DFT results

- CaZnAgSi2 (space group I-4m2): DFT (PBEsol) (remark: without LO-TO splitting) maximum zone-center phonon frequency (no LO-TO splitting) 459 cm^-1
- Ca2ZnO3 (space group Immm), on the lattice of Sr2ZnO3: hybrid DFT (HSE06) (remark: without LO-TO splitting) maximum zone-center phonon frequency (no LO-TO splitting) 535 cm^-1